transition-state theory on r2SCAN+rVV10 (no better than guessing on published processes) predicts that the initial uptake of (cyclopentadienyl)tris(dimethylamido)hafnium after the inhibitor 1,3-dimethylimidazol-2-ylidene (100 Pa; a layer with a one-molecule gap in each cell wherever it stays) on bare Ru(0001) as against amorphous HfO2 with 6.7 × 10¹⁴ OH/cm² (gas-phase precursor at a pressure of 10 Pa) (remark: this method missed its lab check on sticking probabilities; first steps on ideal surfaces, not a film's selectivity; one patch of a glass that a learned potential made; this approach missed its lab check on selectivity; uptake on Ru(0001) is rough) has a log10 of the Ru(0001)/HfO2 uptake rate ratio at 150 °C of -14.2, a log10 of the Ru(0001)/HfO2 uptake rate ratio at 250 °C of -13.6 and a log10 of the Ru(0001)/HfO2 uptake rate ratio at 350 °C of -13.1.